DFT results

## initially bare GaN(10-10), after replacing 2 N by 3 O at 2.0 places per nm², 0.99 nm² cell
HSE06//r2SCAN+rVV10 results
highest occupied level of the slab's upper half (relative to vacuum): -7.30 eV
lowest unoccupied level of the slab's upper half (relative to vacuum): -4.48 eV